First-principles data

## rhombohedral Te4O9(0001) covered by hexagonal Ta5N6(0001)
r2SCAN+rVV10 results
remark: this method failed a lab check: work of separation
work of separation per unit area: 2.96 J/m²

## orthorhombic ZrTe5(021) covered by cubic RhSi(110)
r2SCAN+rVV10 results
work of separation per unit area: 0.781 J/m²
minimum distance across the interface d_min: 2.56 Å
contact potential difference Φ(film) − Φ(substrate): 0.484 eV

## TiO2(101) (I41/amd) covered by cubic Nb3Pt(110)
r2SCAN+rVV10 results
remark: this method failed a lab check: work of separation
work of separation per unit area: 2.32 J/m²

## cubic LuMg(110) covered by rhombohedral As(0001)
r2SCAN+rVV10 results
work of separation per unit area: 1.94 J/m²
minimum distance across the interface d_min: 2.51 Å
contact potential difference Φ(film) − Φ(substrate): 0.419 eV

## hexagonal GaN(10-10) covered by orthorhombic GeF2(101)
r2SCAN+rVV10 results
work of separation per unit area: 1.12 J/m²
minimum distance across the interface d_min: 1.89 Å
interfacial dipole energy: 0.0989 eV

## cubic CuCl(110) covered by tetragonal ZnGeP2(110)
r2SCAN+rVV10 results
work of separation per unit area: 1.08 J/m²
minimum distance across the interface d_min: 2.17 Å
interfacial dipole energy: 0.116 eV

## hexagonal NbN(10-10) covered by cubic Pt(100), fit 3
r2SCAN+rVV10 results
work of separation per unit area: 2.85 J/m²
minimum distance across the interface d_min: 2.03 Å
contact potential difference Φ(film) − Φ(substrate): 0.316 eV

## Fm-3m Au(111) on I4/mmm Ba2ZrO4(001), fit 2
r2SCAN+rVV10 results
remark: this method failed a lab check: work of separation
work of separation per unit area: 0.745 J/m²